Computed values

[r²SCAN] WNaCs2F6 in Fm-3m, No. 225, V_Cs^0 defect, 30-site supercell, all Δμ = 0 relative to the elemental phases: defect formation energy = 1.27 eV
[r²SCAN+rVV10] AlCr4V in F-43m, No. 216, neutral vanadium on the chromium site, 24-site supercell, all Δμ = 0 relative to the elemental phases: defect formation energy = -0.19 eV
[PBEsol] HgZnSSe in Cm, neutral S-on-Se antisite (site 3 of 3), 48-atom cell, from the pure elements: defect formation energy = -0.20 eV
[PET-OMat-S (machine-learned potential)] PdPt14Ru in P4/mmm, No. 123, Pd_Pt^0 defect (site 5 of 5), 32-site supercell, all Δμ = 0 relative to the elemental phases: defect formation energy = -0.06 eV
[MACE-MPA-0 (machine-learned potential)] InAl5As6 in R3, neutral Al vacancy (site 1 of 3), 24-atom cell, from the pure elements: defect formation energy = 3.47 eV
[r²SCAN] AlRaO6I in P312, No. 149, I_i^0 defect, 27-site supercell, all Δμ = 0 relative to the elemental phases (remark: doubtful: the cell's symmetry or starting geometry may have kept it from a lower structure): defect formation energy = 3.96 eV
[r²SCAN] ZnCuLaMg in F-43m, No. 216, V_Mg^0 defect, 32-site supercell, all Δμ = 0 relative to the elemental phases (remark: doubtful): defect formation energy = 1.69 eV
[r²SCAN] PtAu3 in Pmm2, neutral C interstitial, 32-atom cell, Pt-rich: defect formation energy = 2.56 eV
[HSE06] SnZrTe4 in Imma, No. 74, V_Sn^0 defect, 24-site supercell, all Δμ = 0 relative to the elemental phases (remark: doubtful: it includes the strain energy of another functional's geometry): defect formation energy = 1.99 eV
[PET-MAD-S 1.6 (machine-learned potential)] SnAg2Sb in P2_1/m, No. 11, V_Sn^0 defect, 32-site supercell, all Δμ = 0 relative to the elemental phases: defect formation energy = 0.37 eV
[PBEsol] Au2Rh7La3 in C2/m, No. 12, La_Rh^0 defect (6-fold site), 36-site supercell, all Δμ = 0 relative to the elemental phases: defect formation energy = 1.25 eV
[HSE06] Ge8SiC in Imm2, neutral Ge vacancy (site 7 of 8), 50-atom cell, from the pure elements (remark: doubtful: it includes the strain energy of another functional's geometry): defect formation energy = 1.92 eV